Calculated properties

Calculations on H at the Σ7 (321)[-111] symmetric tilt grain boundary in bcc Mo (one solute atom per 0.93 nm²) with DFT (r2SCAN) (remark: only its sign was checked against measurements) yield a Rice-Wang strengthening energy per solute atom (positive = strengthening, negative = embrittling), solute in its most stable site on either fracture surface of -0.67 eV and a work of separation with solute minus that without, per area (solute at the most stable site of either fracture surface) of -0.12 J/m^2.